{"compound": "the reaction Ru(acac)2(CO)2* → Ru(acac)(CO)2* + acac* on Al-terminated RuAl(100) precovered with 2.5 CH3 per nm²", "system": "1.61 nm² cell, acac: acetylacetonate", "method": "harmonic transition-state theory on RPBE//rev-vdW-DF2", "remark": "may be too fast, as any rise to the separated fragments isn't counted", "log10(kf/s⁻¹) at 200 °C": 4.0, "log10(kf/s⁻¹) at 300 °C": 5.8, "log10(kf/s⁻¹) at 400 °C": 7.0}
{"compound": "dissociation of adsorbed SiH₃N(CH₃)₂ into adsorbed SiH₂N(CH₃)₂ and H on Ni/Si-terminated NiSi(010) (b < a < c setting)", "method": "harmonic transition-state theory on r2SCAN+rVV10//rev-vdW-DF2", "remark": "the same calculation in rev-vdW-DF2 missed its lab check on barriers", "log10(kf/s⁻¹) at 200 °C": 13.0, "log10(kf/s⁻¹) at 300 °C": 13.0, "log10(kf/s⁻¹) at 400 °C": 13.1, "300 °C reverse rate constant per site at unit coverages, log10(k/s⁻¹)": 5.9, "log10 γ at 300 °C, γ = reaction probability per gas-surface collision": 0.0}
{"compound": "the reaction Al(Cp)* → Al* + (Cp)* on Al-terminated NiAl(100)", "method": "harmonic transition-state theory on RPBE//rev-vdW-DF2", "remark": "an adsorbate's ring lies on the surface, and has nearly left its metal; the barrier may be far too high, as the path may not begin at the reactant's lowest pose", "log10(kf/s⁻¹) at 200 °C": 7.8, "log10(kf/s⁻¹) at 300 °C": 8.8, "log10(kf/s⁻¹) at 400 °C": 9.5}
{"compound": "HCOOH* + F* → HCOO* + HF* on Ru(0001) (11.8 F/nm² precoverage)", "system": "in-plane cell area 1.02 nm²", "method": "harmonic transition-state theory on RPBE//rev-vdW-DF2", "remark": "only an estimate, as no saddle converged", "log10 of the forward rate constant in s⁻¹ at 200 °C, per site at unit coverages": -1.8, "log10 of the forward rate constant in s⁻¹ at 300 °C, per site at unit coverages": 0.7, "log10 of the forward rate constant in s⁻¹ at 400 °C, per site at unit coverages": 2.5}
{"compound": "reaction NiCp(NO)* → Ni(Cp)* + NO* on Si-terminated NiSi2(111) precovered with 5.2 CH3 per nm²", "system": "in-plane cell area 1.15 nm²", "method": "harmonic transition-state theory on rev-vdW-DF2", "remark": "this method missed its lab check on clean surfaces' barriers; may be too fast, as any rise to the separated fragments isn't counted", "log10(kf/s⁻¹) at 200 °C": 7.8, "log10(kf/s⁻¹) at 300 °C": 8.8, "log10(kf/s⁻¹) at 400 °C": 9.6, "common logarithm of the reaction probability per surface collision from the gas phase at 300 °C, layer blocking not included": -0.5}
{"compound": "surface reaction Ta(CH₃O)(NH₂)(a) → Ta(CH₃O)(NH)(a) + H(a) on the N termination of ε-TaN(101̄1)", "method": "harmonic transition-state theory on optB88-vdW//rev-vdW-DF2", "remark": "the same calculation in rev-vdW-DF2 missed its lab check on barriers; the barrier may be too low, as DFT didn't follow the whole path", "log10(kf/s⁻¹) at 200 °C": 5.0, "log10(kf/s⁻¹) at 300 °C": 6.3, "log10(kf/s⁻¹) at 400 °C": 7.3, "300 °C reverse rate constant per site at unit coverages, log10(k/s⁻¹)": -3.7}
{"compound": "SiH₂I₂* → SiHI₂* + H* on the Si-terminated tetragonal MoSi₂(112) surface with 9.7 CO/nm² preadsorbed", "system": "in-plane cell area 1.24 nm²", "method": "harmonic transition-state theory on optB88-vdW//rev-vdW-DF2", "remark": "the same calculation in rev-vdW-DF2 missed its lab check on clean surfaces' barriers; the surface itself rearranges; the layer rearranges into a lower form than its reference; an adsorbed state may be short-lived; the layer has a lower arrangement that the search missed; counts from the reactant's rearranged layer; the top may be too high, as its layer is in a higher form than the reactant's; may include a further rebuilding of the surface", "log10(kf/s⁻¹) at 200 °C": -26.9, "log10(kf/s⁻¹) at 300 °C": -19.9, "log10(kf/s⁻¹) at 400 °C": -14.9}
{"compound": "reaction Co(acac)3* → Co(CH3C(O)CHC(CH2)O)(acac)2* + H* on Si-terminated CoSi2(111) precovered with 16.1 Si per nm²", "system": "1.49 nm² cell, acac: acetylacetonate", "method": "harmonic transition-state theory on rev-vdW-DF2", "remark": "this method missed its lab check on clean surfaces' barriers; may be too fast, as any rise to the separated fragments isn't counted", "log10(kf/s⁻¹) at 200 °C": -6.7, "log10(kf/s⁻¹) at 300 °C": -3.2, "log10(kf/s⁻¹) at 400 °C": -0.7, "log10 γ at 300 °C, γ = reaction probability per gas-surface collision": -10.7}
{"compound": "the reaction CH3CH(CH3)OH* → CH3C(CH3)OH* + H* on Rh(111) precovered with 1.3 hfac per nm²", "system": "1.57 nm² cell, hfac: hexafluoroacetylacetonate", "method": "harmonic transition-state theory on rev-vdW-DF2", "remark": "this method missed its lab check on clean surfaces' barriers; may be too fast, as any rise to the separated fragments isn't counted", "log10(kf/s⁻¹) at 200 °C": 4.3, "log10(kf/s⁻¹) at 300 °C": 5.8, "log10(kf/s⁻¹) at 400 °C": 7.0}
{"compound": "the reaction SiH2I2* → SiHI2* + H* on Co/Si-terminated CoSi(100) precovered with 1.3 iPr-amd per nm²", "system": "1.56 nm² cell, iPr-amd: N,N'-diisopropylacetamidinate", "method": "harmonic transition-state theory on rev-vdW-DF2", "remark": "this method missed its lab check on clean surfaces' barriers", "log10(kf/s⁻¹) at 200 °C": 11.5, "log10(kf/s⁻¹) at 300 °C": 11.8, "log10(kf/s⁻¹) at 400 °C": 12.0, "common logarithm of the reaction probability per surface collision from the gas phase at 300 °C, layer blocking not included": 0.0}
{"compound": "dissociation of SiF₃CH₃* into SiF₂CH₃* and F* on the Si-terminated HfSi(210) surface (lattice parameters b < c < a)", "method": "harmonic transition-state theory on optB88-vdW//rev-vdW-DF2", "remark": "the same calculation in rev-vdW-DF2 missed its lab check on barriers; DFT didn't follow the whole path", "log10(kf/s⁻¹) at 200 °C": 8.2, "log10(kf/s⁻¹) at 300 °C": 9.0, "log10(kf/s⁻¹) at 400 °C": 9.5, "300 °C reverse rate constant per site at unit coverages, log10(k/s⁻¹)": 3.8, "log10 γ at 300 °C, γ = reaction probability per gas-surface collision": -1.7}
{"compound": "reaction Co(iPr-amd)* + O* → Co* + CH3CH(CH3)NC(CH3)(O)NCH(CH3)CH3* on Co(0001)", "system": "iPr-amd: N,N'-diisopropylacetamidinate", "method": "harmonic transition-state theory on rev-vdW-DF2", "remark": "this method missed its lab check on barriers; the path's real top is probably higher; only an estimate, as no saddle converged", "log10 of the forward rate constant in s⁻¹ at 200 °C, per site at unit coverages": -9.5, "log10 of the forward rate constant in s⁻¹ at 300 °C, per site at unit coverages": -5.8, "log10 of the forward rate constant in s⁻¹ at 400 °C, per site at unit coverages": -3.2, "300 °C reverse rate constant per site at unit coverages, log10(k/s⁻¹)": 8.3}